First-principles data

| Crystal | Functional | Remark | Result |
|---|---|---|---|
| MoO2F2 + BCl3 → MoO2ClF + BCl2F (gas-phase ligand exchange) | PBE0-D3(BJ)//ωB97X-D3(BJ) | not checked against measurements | ΔH‡ (298 K, singlet path, vs. separated reactants) 14.2 kJ/mol |
| protonolysis reaction ReCl5 + (CH3)3CNH2 → Re((CH3)3CNH)Cl4 + HCl in the gas phase | PBE0-D3(BJ)//ωB97X-D3(BJ) (ωB97X-V for some structures) | the same calculation in ωB97M-V missed its lab check on activation energies; strong spin-orbit coupling is left out | enthalpy barrier at 298 K with respect to the free reactants on the triplet potential energy surface -4.6 kJ/mol |